Simulation summary

Sr2CuGaO3S in P4/nmm, at 300 K by DFT-r2SCAN => κ<sub>ph</sub> ∥ a 3.4 W m⁻¹ K⁻¹, κ<sub>lat</sub> (b axis) 3.4 W m⁻¹ K⁻¹, κ<sub>lat</sub> (c axis) 1.5 W m⁻¹ K⁻¹
CoSF in P2/m, No. 10, calculated at 600 K by DFT-r2SCAN => heat-carrier mean free path (median) 7.5 nm, median speed of heat-carrying phonons 3.2 km/s, median τ of heat-carrying phonons 2.5 ps
AgCuIn2S4 in I-4, electrons by r²SCAN + spin-orbit coupling (remark: The undoped crystal's own electrons and holes change the coefficient by 10 μV/K or more up to 10¹⁸ per cm³ at 600 K and up to 10¹⁹ at 900 K, and the second set's often at heavier doping and lower temperature too. Those values hang on the gap, and on giving electrons and holes the same relaxation time. r2SCAN usually makes a gap too narrow. HSE06 gives these bands a gap of 1.26 eV) => Seebeck coefficient S at T = 900 K and doping concentration 1e+18 cm⁻³ -202 uV/K, Seebeck coefficient S at T = 900 K and doping concentration 1e+19 cm⁻³ -178 uV/K, Seebeck coefficient S at T = 900 K and doping concentration 1e+20 cm⁻³ -74 uV/K
Rb2ThF6 in No. 189 by DFT-r2SCAN (remark: signs depend on the cell's orientation) => piezoelectric constant e<sub>11</sub> 0.20 C/m²
SrBiSbO<sub>6</sub> in P-31c, No. 163 by DFT-r2SCAN => rms atomic displacement of strontium per Cartesian direction at 298 K 0.091 Å, rms atomic displacement of bismuth per Cartesian direction at 298 K 0.073 Å, rms atomic displacement of antimony per Cartesian direction at 298 K 0.072 Å, rms atomic displacement of oxygen per Cartesian direction at 298 K 0.095 Å
ZnMnAlS4 in Imma, at 300 K by DFT-r2SCAN => heat-carrier mean free path (median) 65 nm, median speed of heat-carrying phonons 3.5 km/s, median τ of heat-carrying phonons 19 ps
Bi4O4Se3 in Amm2 by r²SCAN + spin-orbit coupling (remark: The undoped crystal's own electrons and holes change the coefficient by 10 μV/K or more up to 10¹⁹ per cm³ at 600 K and up to 10¹⁹ at 900 K, and the second set's often at heavier doping and lower temperature too. Those values hang on the gap, and on giving electrons and holes the same relaxation time. r2SCAN usually makes a gap too narrow. HSE06 gives these bands a gap of 0.71 eV) => electrical conductivity per relaxation time σ/τ of the undoped material at room temperature 0.0015 ×10¹⁸ per Ω m s, electrical conductivity per relaxation time σ/τ of the undoped material at 600 K 0.15 ×10¹⁸ per Ω m s, electrical conductivity per relaxation time σ/τ of the undoped material at 900 K 0.86 ×10¹⁸ per Ω m s
Bi<sub>4</sub>SnS<sub>7</sub> in P-3m1, No. 164, holes by HSE06 + spin-orbit coupling => Seebeck coefficient S at T = 600 K and doping concentration 1e+18 cm⁻³ -109 uV/K, Seebeck coefficient S at T = 600 K and doping concentration 1e+19 cm⁻³ 484 uV/K, Seebeck coefficient S at T = 600 K and doping concentration 1e+20 cm⁻³ 342 uV/K, Seebeck coefficient S at T = 600 K and doping concentration 1e+21 cm⁻³ 141 uV/K